When the IrNi₂(0 0 1) surface (I4/mmm) (15.4-Å-thick slab) is calculated with HSE06 (remark: doubtful: it includes the strain energy of another functional's geometry), the E_surf is 2.22 J m-2.
We ran r2SCAN on the RhRu(10-10) surface (P-3m1) (9.3-Å-thick slab) and found that its E_surf is 2.82 J m-2.
When the AlCsH₂(1 0 0) surface (Cmcm) (14.8-Å-thick slab) is calculated with PBEsol, the E_surf is 0.34 J m-2.
We ran LDA on the Nb₂O₈RuW(0 1 0) surface (Cmmm) (6.9-Å-thick slab) (remark: doubtful: it includes the strain energy of another functional's geometry) and found that its E_surf is 1.45 J m-2.
We ran HSE06 on the Ag₃Co₂Cu(11-20) surface (P3m1) (8.1-Å-thick slab) (remark: doubtful: it includes the strain energy of another functional's geometry) and found that its E_surf is 0.77 J m-2.
When the Bi₂IInS₄(0 1 0) surface (C2/m) (3.9-Å-thick slab) is calculated with HSE06, the E_surf is 0.11 J m-2.
We ran r2SCAN on the CHf₄N₃(11-20) surface (P-3m1) (7.9-Å-thick slab) and found that its E_surf is 2.91 J m-2.
When the (11-20) surface of Cr2GaC (R3m) (5.6 Å film) is calculated with PBEsol, the E_surf is 2.69 J m-2.
When the Ag₂Pd(0 0 1) surface (I4/mmm) (11.8-Å-thick slab) is calculated with PET-OMAD-S (machine-learned potential), the E_surf is 1.14 J m-2.
When the (010) surface of ZnVO3 (Cmcm) (15.2 Å film) is calculated with PET-OMat-S (machine-learned potential), the E_surf is 0.67 J m-2.
When the Ag₈Au₃(1 0 0) surface (C2/m) (4.4-Å-thick slab) is calculated with PBEsol, the E_surf is 1.22 J m-2.
When the ordered Hg₀.₂₅Zn₀.₇₅S(11-20) surface (P3m1) (7.7-Å-thick slab) is calculated with r2SCAN+rVV10 (remark: doubtful: it includes the strain energy of another functional's geometry), the E_surf is 0.50 J m-2.
When the Ag₅Au₆Ge(0 0 1) surface (Immm) (6.1-Å-thick slab) is calculated with SG4 (remark: doubtful: it includes the strain energy of another functional's geometry), the E_surf is 1.19 J m-2.
We ran MS-PBEl on the Ca₂Pd₃(1 1 0) surface (Cmce) (7.0-Å-thick slab) (remark: doubtful: it includes the strain energy of another functional's geometry) and found that its E_surf is 1.15 J m-2.
We ran PBEsol on the Cl₆Li₂RbY(11-20) surface (R-3) (9.7-Å-thick slab) and found that its E_surf is 0.25 J m-2.
When the Co₃Fe₂Mn(1 1 0) surface (P4/mmm) (8.0-Å-thick slab) is calculated with r2SCAN, the E_surf is 2.71 J m-2.